{"compound": "Ba5In", "space_group": "P4/mmm", "method": "LDA", "density of electronic states g(E) within roughly 0.4 eV on either side of the Fermi level [states/eV per atom]": 1.484}
{"compound": "VMo2S5Se", "space_group": "P3m1", "method": "r2SCAN", "total magnetic moment per atom [Bohr magnetons per atom]": 0.10}